Computed values

GaN (000-1) surface, 2×2, Ga adatoms, otherwise adsorbate-free, neutral Al atom on Ga's site, 1.05 nm² slab cell / rev-vdW-DF2//r2SCAN+rVV10 (remark: r2SCAN+rVV10 missed its lab check) / segregation energy from the sixth atomic layer to an adatom's place (negative if favourable): 0.41 eV / energy change on moving the atom from the sixth layer to the second layer: -0.02 eV / fourth-layer segregation energy, referenced to the sixth layer, negative if favourable: -0.01 eV